DFT results

Compound & Symmetry & Theory & L* (CIELAB colour) & CIE 1976 a* coordinate & b* & CIELAB chroma C* \\
\hline
MgSi2 & R-3m & r2SCAN & 70 & -4 & -6 & 7 \\
Ta5Ru6Ga & Immm & r2SCAN & 79 & 0.00 & 1 & 1 \\